RuO(OH)(a) → RuO(a) + OH(a) at the Al-terminated RuAl(100) surface by harmonic transition-state theory on RPBE//rev-vdW-DF2 -> log10 of the forward rate constant in s⁻¹ (200 °C) 5.6, log10 of the forward rate constant in s⁻¹ (300 °C) 6.8, log10 of the forward rate constant in s⁻¹ (400 °C) 7.7, log10 of the backward rate constant in s⁻¹ (300 °C, per site at unit coverages) 7.9
gaseous N,N-dimethylpropylamine (NMe2Pr), C atom (bonded to 3 H and N; one of 2 alike), single molecule in vacuum by r2SCAN+rVV10 -> shortest bond length C-H 1.09 Å, longest bond length C-H 1.11 Å, bond length C-N 1.45 Å
the reaction CH3NH* → CH3N* + H* on Co(0001) by optB88-vdW//rev-vdW-DF2 (remark: the same calculation in rev-vdW-DF2 missed its lab check) -> activation barrier from the adsorbed reactant 0.62 eV
the gas-phase reaction CoCp(CO)2 + Si(OH)(NH2)3 → Co(OSi(NH2)3)(CO)2 + CpH, second reactant: a molecular model of a silanol on nitride; surface modeled: silicon nitride by transition-state theory with Eckart tunneling on ωB97M-V//ωB97X-D3(BJ) (remark: not checked against measurements; another of the model's groups binds in the highest saddle, which may lie too low; needs a change of spin, so may be far slower) -> log10 of the reaction probability per collision (100 °C, triplet path, high-pressure limit) -15.8, log10 of the reaction probability per collision (200 °C, triplet path, high-pressure limit) -13.7, log10 of the reaction probability per collision (300 °C, triplet path, high-pressure limit) -12.3, log10 of the reaction probability per collision (400 °C, triplet path, high-pressure limit) -11.3
amorphous InGaZnO4 with a surface OH concentration of 6.9 per nm², reaction O-H* + O-Zr(NEtMe)3* → (O)2Zr(NEtMe)2* + HNEtMe (later ligand exchange; following O-H* + Zr(NEtMe)4 → O-Zr(NEtMe)3* + HNEtMe; the grafted Zr is bonded to one O and one OH of the surface), 1.16 nm² supercell by r2SCAN+rVV10 (remark: one patch of a glass that a learned potential made; the saddle covers only a later part of the step; the saddle may be that of another motion) -> zero-point correction to the activation barrier (from the start of the path) 0.02 eV
pair of neutral Be and Rb atoms in vacuum, lowest state found, head-on (180° c.m. scattering), c.m. energies by scalar-relativistic CCSD(T) (remark: not checked against measurements) -> distance of closest approach (at 1 eV) 2.484 Å, distance of closest approach (at 3 eV) 1.975 Å, distance of closest approach (at 10 eV) 1.441 Å, distance of closest approach (at 30 eV) 1.107 Å, distance of closest approach (at 100 eV) 0.787 Å, distance of closest approach (at 300 eV) 0.539 Å
gas-phase dipolar dissociation e⁻ + GaO → Ga⁺ + O⁻ + e⁻ by PBE0-D3(BJ)//ωB97X-D3(BJ) (remark: not checked against measurements) -> thermochemical threshold energy at 0 K 8.71 eV
OH/NH-terminated β-Si3N4(0001) (6.0 OH nm⁻², 6.0 NH nm⁻²), reaction O-H* + SiMe3(NMe2) → O-SiMe3* + HNMe2 (first ligand exchange), 1.50 nm² supercell by ωB97M-V//r2SCAN+rVV10 with a CCSD(T) cluster correction (remark: r2SCAN+rVV10 missed its lab check on barriers) -> activation barrier (from the adsorbed state) 0.44 eV, transition-state energy (relative to the separated reactants) -0.44 eV, reverse barrier (from the adsorbed products) 1.36 eV, overall barrier (largest rise from any state to a later one, desorption included) 0.80 eV